1. Σ11 (441)/(-2-25)[1-10] asymmetric tilt grain boundary in CsCl-type RuAl: r²SCAN (remark: not checked against measurements) grain boundary energy 1.722 J/m2, excess volume per unit interface area 0.26 Å